Calculated properties

Q: What does HSE03 give for the (0 1 0) face of NbPd2 (space group Immm) (film thickness 7.8 Å)?
A: The electronic density of states near the Fermi level (within about 0.2 eV) is 0.687 states/eV per atom.

Q: What does r2SCAN+SOC give for SrPtAl6 (space group P4/mmm)?
A: The electronic density of states near the Fermi level (within about 0.4 eV) is 0.276 states/eV per atom.

Task: estimate the r²SCAN result for the (001) surface of BaIn4Ge2 (space group P42/mnm) (8.9 Å film) (remark: doubtful).
Answer: electronic density of states near the Fermi level (within about 0.2 eV) 0.471 states/eV per atom

Q: What does PET-OMat-S (machine-learned potential) give for Rh5Ni4 (space group I4/mmm)?
A: The cell volume per atom is 13 Å^3/atom.

Q: What does r²SCAN give for a Hf_Ti center (site 1 of 2) in Ti2Si2MoC5 (space group P3m1) (1/8 substitution)?
A: The electronic density of states near the Fermi level (within about 0.4 eV) is 0.296 states/eV per atom.

Task: estimate the r²SCAN result for a Pb_Cu center in 3R-CuAlO2 (dopant: Pb, 6.25%).
Answer: lattice parameter along the a axis 2.849 Å, unit-cell edge length c 17.20 Å, ⟨d⟩ from the doped site to its 2 NNs 2.234 Å and relative change in volume per atom 1.794 %

Q: What does r²SCAN give for the (11-20) surface of MgCd3STe3 (space group P3m1) (8.9 Å film)?
A: The surface formation energy is 0.2 J/m2.

Task: estimate the LDA result for the (1 0 0) face of Ni3Cu4 (space group C2/m) (film thickness 12.3 Å) (remark: doubtful: it includes the strain energy of another functional's geometry).
Answer: surface formation energy 2.3 J/m2

Q: What does SCAN give for Al5PSb3As (space group Cm)?
A: The m_e* is 0.37 mₑ.

Task: estimate the GGA-PBEsol result for Ti2WRh (space group P4/mmm).
Answer: cell volume per atom 15 Å^3/atom

Task: estimate the rVV10 result for a neutral S vacancy (next to 3 Mn) in TaMn2S6 (space group C2/m) (27-atom cell).
Answer: electronic density of states near the Fermi level (within about 0.4 eV) 0.467 states/eV per atom, spin polarization near E_F -36.76 %, net μ_spin per cell 15.66 μ_B and maximum local spin moment 2.723 μ_B

Task: estimate the r²SCAN result for TaMoS4 (space group P1).
Answer: electronic density of states near the Fermi level (within about 0.4 eV) 0.432 states/eV per atom

Task: estimate the HSE result for SrPtGa2Si (space group Fmm2).
Answer: electronic density of states near the Fermi level (within about 0.4 eV) 0.322 states/eV per atom

Task: estimate the GGA-PBEsol result for RbAlPH (space group P63mc).
Answer: ΔE_f -0.5 eV/atom

Q: What does r²SCAN give for Cs2K2NiO4 (space group Cm)?
A: The cell volume per atom is 21 Å^3/atom.

Task: estimate the r²SCAN result for a neutral Au interstitial in Au2Ag (space group I41/amd) (24-atom cell, Au-rich).
Answer: E_form 4.0 eV